Computed values

Formula  Space group  Functional  Reflectance (450 nm) [%]  Reflectance (550 nm) [%]  Reflectance (633 nm) [%]  Reflectance (650 nm) [%]
Ag2AlSn  P4/mmm  r2SCAN  79  75  76  76
Y6In5Sn  Immm  r2SCAN  61  60  60  60
Zn12AgPd3  P4/mmm  r2SCAN  62  68  71  71
MoDyC2  Pnma  r2SCAN  48  48  50  50
NbW4Ir5  P4/mmm  r2SCAN  58  57  57  56
Al2CuCr  P4/mmm  r2SCAN  47  49  52  53
Pd3Mg5  P-62m  r2SCAN  60  59  65  65
Ru2YBC  Cmcm  r2SCAN  51  53  54  55
Ir2BaAsP  I4mm  r2SCAN  34  37  40  41
Zn5Pd5Mg2  C2/m  r2SCAN  45  65  75  76
GaZnIrCo  F-43m  r2SCAN  50  60  65  65
Ti8C3N3S2  P-3m1  r2SCAN  40  48  62  63
Sc6In2B  Fm-3m  r2SCAN  45  46  52  54
InZr4C2As  P-6m2  r2SCAN  41  45  48  48
Ga2CuRh3  P-3m1  r2SCAN  51  51  51  52
Mn2CrNb3  P4/mmm  r2SCAN  61  61  59  59
PtRu  Pmmn  r2SCAN  77  78  80  80
Ru2Ni  Cmcm  r2SCAN  71  72  73  73
InCu2La2  Cmmm  r2SCAN  50  54  53  54
NiLaAs2  I-4m2  r2SCAN  38  47  44  45
Rh2TiMg  P4/mmm  r2SCAN  46  47  51  52
Zr6InGa  P4/mmm  r2SCAN  54  57  56  56
Ga2SrH2  P-3m1  r2SCAN  42  41  42  42
A15 Ta3Ge  Pm-3n  r2SCAN  55  55  58  58
AuRhV  Cmcm  r2SCAN  61  61  63  62
PtNiSc2C  P4/mmm  r2SCAN  42  53  49  49
Ga3Cu2Sr2  C2/m  r2SCAN  50  58  57  57
LaAg2Zn  Fm-3m  r2SCAN  37  63  70  70
Y6C2Bi3  I4/mmm  r²SCAN+rVV10  39  40  37  37
Ca3Ni2Si4  C2/m  r2SCAN  38  50  51  51
CuZrSiP  P4/nmm  r2SCAN  45  48  49  49
LaNiRh  P-6m2  r2SCAN  59  59  57  58